Calculations on CH3OH* → CH3O* + H* on EtCp-precovered Ru(10-15) (1.8 EtCp/nm²) (1.69 nm² cell) with RPBE//rev-vdW-DF2 (remark: the clean surface's cell may differ in width) yield an energy of the transition state less that on the clean surface, both relative to the gas of 0.29 eV.
With RPBE//rev-vdW-DF2, we obtain for the reaction chd* → cyclo[CH2CHCHCHCHCH]* + H* on Rh(111) precovered with 1.9 acac per nm² (1.57 nm² cell, acac: acetylacetonate, chd: 1,3-cyclohexadiene) (remark: the clean surface's cell may differ in width; the clean surface's value is doubtful) an energy of the transition state less that on the clean surface, both relative to the gas of 0.83 eV.
Calculations on the reaction Ti(N(CH3)2)4* → Ti(CH3NCH2)(N(CH3)2)3* + H* on Si-terminated C54-TiSi2(111) precovered with 8.8 Si per nm² (1.82 nm² cell) with optB88-vdW//rev-vdW-DF2 (remark: the same calculation in rev-vdW-DF2 missed its lab check on clean surfaces' barriers; the search may have missed a lower arrangement of the layer; the clean surface was searched harder than the layer; it binds differently on the clean surface) yield an energy of the transition state less that on the clean surface, both relative to the gas of 0.03 eV.
Calculations on the reaction AlH3(N(CH3)3)* → AlH2(N(CH3)3)* + H* on Al-terminated θ-CuAl2(001) precovered with 0.5 iPr-amd per nm² (1.83 nm² cell, iPr-amd: N,N'-diisopropylacetamidinate) with RPBE//rev-vdW-DF2 (remark: the clean surface's cell may differ in width) yield an energy of the transition state less that on the clean surface, both relative to the gas of 0.10 eV.
Calculations on the elementary step (CH3)2NNH2* → N(CH3)2* + NH2* over Ir(111) in the presence of 7.8 preadsorbed NH species per nm² (1.03 nm² cell) with optB88-vdW//rev-vdW-DF2 (remark: the same calculation in rev-vdW-DF2 missed its lab check on clean surfaces' barriers; the layer has a lower arrangement that the search missed; it binds differently on the clean surface) yield an energy of the transition state less that on the clean surface, both relative to the gas of 1.59 eV.
Calculations on the elementary step N2H4* → NH2NH* + H* on C6H6-covered Mo(321) with 1.2 preadsorbed C6H6 per nm² (1.67 nm² cell) with rev-vdW-DF2 (remark: this method missed its lab check on clean surfaces' barriers; the clean surface's cell may differ in width) yield an energy of the transition state less that on the clean surface, both relative to the gas of 0.06 eV.
With optB88-vdW//rev-vdW-DF2, we obtain for the SiH3SiH2SiH2–H bond-breaking step Si3H8* → SiH3SiH2SiH2* + H* on Si-terminated t-MoSi2(112) with 4.0 N(CH3)2 nm⁻² preadsorbed (1.24 nm² cell) (remark: the same calculation in rev-vdW-DF2 missed its lab check on clean surfaces' barriers; it binds differently on the clean surface) an energy of the transition state less that on the clean surface, both relative to the gas of 0.57 eV.
With optB88-vdW//rev-vdW-DF2, we obtain for Si3H8* → SiH3SiH2* + SiH3* over CoSi(100) terminated by Co and Si, acac precoverage 2.6 nm⁻² (1.56 nm² cell, acac: acetylacetonate) (remark: the same calculation in rev-vdW-DF2 missed its lab check on clean surfaces' barriers; the clean surface's cell may differ in width) an energy of the transition state less that on the clean surface, both relative to the gas of 2.40 eV.
With RPBE//rev-vdW-DF2, we obtain for surface Al(CH3)2Cl splitting into Al(CH3)Cl and CH3, all adsorbed, on Al/Ni-terminated NiAl(110) precovered with 3.7 C5H5 (Cp) per nm² (1.64 nm² cell) (remark: it binds differently on the clean surface; the clean surface's cell may differ in width) an energy of the transition state less that on the clean surface, both relative to the gas of 1.63 eV.
Calculations on the reaction Ni(CH2CHCH2)(Cp)* → Ni(Cp)* + CH2CHCH2* on Si-terminated NiSi2(111) precovered with 15.6 Ni per nm² (1.15 nm² cell) with rev-vdW-DF2 (remark: this method missed its lab check on clean surfaces' barriers; DFT didn't follow the whole path; it binds differently on the clean surface) yield an energy of the transition state less that on the clean surface, both relative to the gas of -0.34 eV.
With RPBE//rev-vdW-DF2, we obtain for the reaction OH* → H* + O* on Ni/Si-terminated NiSi(111) precovered with 13.0 O per nm² (1.16 nm² cell) (remark: the layer has a lower arrangement that the search missed; the surface itself rearranges; the layer rearranges into a lower form than its reference; may include a further rebuilding of the surface) an energy of the transition state less that on the clean surface, both relative to the gas of 0.06 eV.
With r2SCAN+rVV10//rev-vdW-DF2, we obtain for the reaction Ru(acac)3* → Ru(CH3C(O)CC(CH3)O)(acac)2* + H* on Al-terminated RuAl(100) precovered with 14.9 Al per nm² (1.61 nm² cell, acac: acetylacetonate) (remark: the same calculation in rev-vdW-DF2 missed its lab check on clean surfaces' barriers; the barrier may be far too high, as the path may not begin at the reactant's lowest pose; the layer is metastable; the barrier may be too low, as DFT didn't follow the whole path; it binds differently on the clean surface) an energy of the transition state less that on the clean surface, both relative to the gas of -1.38 eV.
With optB88-vdW//rev-vdW-DF2, we obtain for the reaction HCl* → Cl* + H* on Ni-terminated δ-Ni2Si(100) (axes b < a < c) precovered with 5.7 Cl per nm² (1.05 nm² cell) (remark: the same calculation in rev-vdW-DF2 missed its lab check on clean surfaces' barriers; the clean surface's value is doubtful) an energy of the transition state less that on the clean surface, both relative to the gas of 0.04 eV.
With rev-vdW-DF2, we obtain for the elementary step WBr5* → WBr4* + Br* on the Si termination of tetragonal WSi2(112) at 5.6 nm⁻² I precoverage (1.24 nm² cell) (remark: this method missed its lab check on clean surfaces' barriers; the layer has a lower arrangement that the search missed; the surface itself rearranges; the layer rearranges into a higher form than its reference, and a lower one may exist; may include a further rebuilding of the surface; it binds differently on the clean surface) an energy of the transition state less that on the clean surface, both relative to the gas of 3.16 eV.
Calculations on the reaction SiH2I2* → SiHI2* + H* on Si-terminated IrSi(011) (axes b < a < c) precovered with 2.5 CH2CHCH2 per nm² (1.57 nm² cell) with rev-vdW-DF2 (remark: this method missed its lab check on clean surfaces' barriers; it binds differently on the clean surface) yield an energy of the transition state less that on the clean surface, both relative to the gas of 0.55 eV.